{"formula": "MoN", "sg": "P3m1", "case": "In substituting for Mo, 1 in 18", "xc": "GGA-PBEsol", "average DOS within approximately ±0.4 eV of the Fermi level [states/eV per atom]": 0.535}
{"formula": "monoclinic Ge1 Ni1 V1", "sg": "P2_1/m, No. 11", "case": "(001) surface, 6.7 Å film", "xc": "HSE", "average DOS within approximately ±0.2 eV of the Fermi level [states/eV per atom]": 0.406}
{"formula": "MnBi2S4", "sg": "C2/m", "case": "neutral Bi vacancy (7-fold site), 28-atom cell", "xc": "MS1", "remark": "not the ground state", "net spin magnetic moment per cell [μB]": 17, "maximum site-projected spin moment [μB]": 4.407}
{"formula": "Ca2Pd3AuGa4", "sg": "C222", "case": "Al substituting for Ga (site 2 of 3), 1 in 12", "xc": "HSE", "remark": "doubtful: it includes the strain energy of another functional's geometry", "substitutional energy [eV]": -0.4}
{"formula": "rhombohedral Ge3 Si8 Sn3", "sg": "R3m, No. 160", "case": "neutral Ge vacancy (site 2 of 3), 42-atom cell", "xc": "r²SCAN", "maximum atomic displacement in the host lattice [Å]": 2.352}
{"formula": "tetragonal Al3 Fe2 Mn1", "sg": "P4/mmm, No. 123", "case": "(101) surface, 5.4 Å film", "xc": "r²SCAN", "average DOS within approximately ±0.2 eV of the Fermi level [states/eV per atom]": 0.508, "spin polarisation of the electronic states near the Fermi level [%]": -26.33, "maximum site-projected spin moment [μB]": 3.626}
{"formula": "rhombohedral Co1 W1", "sg": "R-3m, No. 166", "case": "(11-20) surface, 4.0 Å film", "xc": "GGA-PBEsol", "average DOS within approximately ±0.2 eV of the Fermi level [states/eV per atom]": 1.257, "spin polarisation of the electronic states near the Fermi level [%]": -29.05, "maximum site-projected spin moment [μB]": 0.907}
{"formula": "monoclinic Au6 Cr1 Pd2", "sg": "C2/m, No. 12", "case": "(100) surface, 11.5 Å film", "xc": "TASK", "remark": "not the ground state", "total magnetic moment per atom [μ_B/atom]": 0.5}
{"formula": "full-Heusler HfNi2Sn", "sg": "Fm-3m", "case": "W substituting for Hf, 1 in 8", "xc": "HSE", "average DOS within approximately ±0.4 eV of the Fermi level [states/eV per atom]": 0.288}
{"formula": "tetragonal Ca1 Ge1 P1 Rh2", "sg": "I4mm, No. 107", "xc": "GGA-PBEsol", "lowest ω_opt(Γ) (< 0 if imaginary) [cm⁻¹]": 141.4}
{"formula": "orthorhombic As1 Rh1 Sc1", "sg": "Pnma, No. 62", "case": "(001) surface, 11.2 Å film", "xc": "r²SCAN", "work function [eV]": 3.5}
{"formula": "AuSn3Sb2", "sg": "I4/mmm", "case": "neutral Au vacancy, 30-atom cell", "xc": "HSE", "average DOS within approximately ±0.4 eV of the Fermi level [states/eV per atom]": 0.428}